compound & symmetry & functional & result \\
\hline
BaSr2Al2As4 & C2/m, monoclinic & r²SCAN+rVV10 shifted to the HSE06 gap & computed onset above band gap 0.38 eV; onset of direct absorption at 10 per μm 2.33 eV; direct absorption at 589 nm 8.3 per μm; efficiency of an ideal solar cell 0.5 μm thick by direct absorption 19.6 % \\
Ca2AtBr3 & R-3m, rhombohedral & r²SCAN+rVV10 & mean Bader basin volume (Ca) 14.0 Å³; mean Bader basin volume (At) 56.2 Å³; mean Bader basin volume (Br) 42.2 Å³ \\
Ba2Y2Bi2S & I4/mmm, tetragonal & r²SCAN+rVV10 & states at the Fermi level per eV per atom of its element (Ba 5d) 1.30; states at the Fermi level per eV per atom of its element (Y 4d) 1.19; states at the Fermi level per eV per atom of its element (Bi 6s) 0.014; states at the Fermi level per eV per atom of its element (Bi 6p) 0.086; states at the Fermi level per eV per atom of its element (S 3p) 0.074 \\
SrPd4Te2 & P4_2/mnm, tetragonal & DFT-r2SCAN & electrons per atom (filled shells, Pd 4d) 9.4; band centre from the Fermi level (filled shells, Pd 4d) -2.63 eV; electrons per atom (filled shells, Te 5s) 1.7; band centre from the Fermi level (filled shells, Te 5s) -12.38 eV; electrons per atom (filled shells, Te 5p) 4.5; band centre from the Fermi level (filled shells, Te 5p) -4.13 eV \\
PtSbAs & P21/c & DFT-r2SCAN & quadrupole coupling size (As) 47.5 MHz; highest NQR line (As) 24.2 MHz \\
SrCoO3 & C222_1, orthorhombic & DFT-HSE06 & computed least direct gap 2.31 eV \\
Yb2Te4SO14 & P-1 & DFT-r2SCAN & energy above hull 0.0 meV/atom; cohesive energy 4.45 eV/atom; density 6.21 g/cm³; formation energy with spin-orbit coupling -1.793 eV/atom \\
Ba4Rh2AgZn & P-6m2, hexagonal & r²SCAN+rVV10 & field gradient Vzz (Ag) 12.0 ×10²¹ V/m²; field gradient's asymmetry (Ag) 0.00; field gradient Vzz (Zn) 8.22 ×10²¹ V/m²; field gradient's asymmetry (Zn) 0.00; quadrupole coupling size (Zn) 24.3 MHz; highest NQR line (Zn) 7.28 MHz \\